First-principles data

## RuAl (ruthenium aluminide) in Pm-3m, #221, germanium diffusing by the vacancy mechanism, on the Al sublattice, in a pair with one Al vacancy
RPBE on r²SCAN geometries results
remark: not checked against measurements; a structure wasn't relaxed in its final electronic state; an upper bound; activation energies built on it missed their lab check
3D migration barrier: 2.90 eV
maximum saddle-point energy of the dopant-moving jumps, with the lowest dopant–vacancy pair as zero: 2.41 eV

## vacant O site near the boundary between non-crystalline SiO2 and non-crystalline InGaZnO4, site with 1 In, 1 Si and 1 Zn neighbors in amorphous InGaZnO4, 0.7 Å away from interface 2
HISS results
remark: one site in one model; shallow levels aren't counted; a lower structure may be missing
thermodynamically stable charge state for all Fermi levels in the gap of amorphous InGaZnO4: 2 e

## CH3NCCH2* → CH3NC* + CH2* over the Si-terminated (011) facet of RhSi (MnP-type structure, b < a < c)
rev-vdW-DF2 results
remark: this method missed its lab check
Ea from the adsorbed reactant: 1.29 eV
apparent activation barrier, referenced to the gas-phase reactant: -0.97 eV

## decomposition of adsorbed SiI3N(C(CH3)(NCH3))(CH3) to adsorbed N,N'-dimethylacetamidinate and adsorbed SiI3 over Si-terminated NiSi2(111), Me-amd: N,N'-dimethylacetamidinate
r²SCAN+rVV10//rev-vdW-DF2 results
remark: the same calculation in rev-vdW-DF2 missed its lab check; only an estimate, as no saddle converged
apparent activation barrier, referenced to the gas-phase reactant: -0.56 eV

## amorphous indium zinc oxide with an atomic In:Zn ratio of 1:1, O atom (bonded to 3 In; 2.89 Å from the defect) at interstitial H (charge -1; as a hydroxyl; nearest metals Zn at 2.0 Å, In at 2.4 Å, In at 2.7 Å, In at 2.7 Å and In at 3.0 Å)
HSE06 on r²SCAN geometries results
remark: such values missed their lab check; a learned potential made the glass; metals trap two of the electrons, and in HSE06 such forms are almost never as stable as charge +1
C_Q(¹⁷O): 5.49 MHz

## bare TiN(100) surface, reaction [C4H9S]* + Hf(NMe2)4 → NMe2* + [C4H9S]Hf(NMe2)3 (Hf(NMe2)4 = tetrakis(dimethylamido)hafnium) at a full inhibitor layer of butanethiol (bound by BuSH → C4H9S* + ½ H2; 5.6 per nm²), 1.78 nm² surface unit cell
r²SCAN+rVV10 results
remark: not checked against measurements; from a constrained structure, not a true saddle; the reference layer relaxed to a lower form
saddle-point energy relative to the isolated reactants: 6.10 eV

## BMe3 adsorbed on Si(100)-(2×1), with one H on each dimer atom, molecular adsorbate, areal density 0.85 nm⁻²
RPBE-D3//r²SCAN+rVV10 results
remark: not checked against measurements
adsorption energy E_ads (negative = exothermic): -0.28 eV

## hexagonal close-packed osmium, no grain boundaries, completely diffuse surface scattering, orientation average
RPBE + a Boltzmann size-effect model results
remark: not checked against measurements
electrical resistivity at T = 295 K for a square cross-section interconnect line with 5 nm width: 19.8 uOhm cm
electrical resistivity at T = 295 K for a square cross-section interconnect line with 10 nm width: 13.8 uOhm cm
electrical resistivity at T = 295 K for a square cross-section interconnect line with 20 nm width: 10.8 uOhm cm
electrical resistivity at T = 295 K for a square cross-section interconnect line with 50 nm width: 9.05 uOhm cm

## homogeneous gas-phase protolytic reaction between MoO2F2 and HI producing MoO2FI and HF
CCSD(T)//ωB97X-D3(BJ) results
remark: the same calculation in ωB97M-V missed its lab check on activation energies; its basis overbinds saddles with such heavy atoms, so the barrier is probably too low
enthalpy of activation at 298 K (singlet pathway, from separated reactants): 39.3 kJ/mol

## rhombohedral LAO in R-3c, #167, nitrogen–magnesium complex (N(O)–Mg(Al)), charge +3, C1 symmetry, local vibrational mode: the 2nd highest of 2 found about its light atoms, mainly a stretch of O-N
HSE06 at r²SCAN's lattice results
remark: its lab check passed, but had no case like this; the defect has a further local mode, which wasn't calculated
wave number within the harmonic approximation: 1075 1/cm

## dicobalt hexacarbonyl tert-butylacetylene adsorbed on amorphous Si3N4 with 4.3 NH2 and 4.3 NH per nm², molecular adsorbate, areal density 0.43 nm⁻²
r²SCAN+rVV10 results
remark: not checked against measurements; one small patch, and a learned potential made the glass; the surface is metastable, as it has a lower form
adsorption energy E_ads (negative = exothermic): -0.88 eV

## gas-phase reaction Si(NHEt)(NMe2)3 → SiH(NMe2)3 + HN=CHMe
PBE0-D3(BJ) results
remark: not checked against measurements
ΔH‡ (298 K), one step: 308.8 kJ/mol
activation entropy ΔS‡ at T = 298 K and p = 1 bar for a single step: -14 J/(mol K)